{"compound": "a-InGaZnO4 cooled at a rate of 270 × 10¹² K/s", "system": "O atom (neighbours Zn at 1.91 Å (which has 4 O), In at 2.10 Å (5 O), Zn at 2.14 Å (5 O), In at 2.31 Å (5 O)), non-defective cell, melt-quench realization 7, spectrum broadened by 1 eV, photon energies calibrated using the experimental ZnO peak", "method": "r2SCAN with half a core hole", "remark": "not checked against measurements; a learned potential made the glass", "σ_peak (O K-edge absorption, 1st of 2 peaks) [Mb]": 1.12, "O K-edge XAS peak cross-section (peak 2 of 2) [Mb]": 0.94}